According to PBEsol on HSE06 geometries, Ga on Zr's site next to N on O's site in monoclinic ZrO2 [P21/c] (charge +3, spin 1/2, on the O site with 3 Zr at a mean 2.09 Å, about C1 symmetry, nucleus: Zr with 6 O at 2.00 to 2.29 Å and 1 N at 2.79 Å, 2.79 Å from the atom with the most spin) (remark: the isotropic part lacks core polarization) has an axial ⁹¹Zr hyperfine coupling b (A∥ = a + 2b) of -2.38 MHz.